Calculated properties

formula	space group	case	lab value	functional	computed minimum direct energy gap [eV]
Cd2Zn3Te5	I-4m2, no. 119	+1.2% shear strain between [100] and [001]	Cd0.4Zn0.6Te (alloy, zincblende, F-43m): optical gap 1.7 eV (film, direct, thermally evaporated, annealed at 400 C in Ar, UV-VIS-NIR spectroscopy)	r2SCAN+SOC	1.147
RbK2NaI4	P2/m, no. 10	-	-	QSGW	6.657